DFT results

According to r2SCAN+rVV10, F$\bar{4}$3m indium phosphide (110) covered by Ia$\bar{3}$ lanthanum oxide (110) has a work of separation of 1.30 J/m², a minimum interfacial distance of 2.12 Å and an interface dipole barrier of -2.67 eV. At the r2SCAN+rVV10 level, silver(001) in contact with Zr-terminated orthorhombic perovskite-structured calcium zirconate (010) (remark: this method failed a lab check: a work of adhesion's change between two substrates) shows a work of separation of 0.900 J/m², an adhesion work (no more than twice the surface energy of the metal) of 0.900 J/m² and a Young–Dupré contact angle of 108 °. At the r2SCAN+rVV10 level, Fd$\bar{3}$m zinc gallate (100) covered by I$\bar{4}$ zinc indium selenide (100) shows a work of separation of 1.17 J/m² and a minimum interfacial distance of 1.94 Å. At the r2SCAN+rVV10 level, I41md NbAs(101) on P42/nmc Nb4O5(201) shows a work of separation of 2.32 J/m², a minimum interfacial distance of 2.10 Å and a Φ(NbAs) − Φ(Nb$_{4}$O$_{5}$) of 0.391 eV.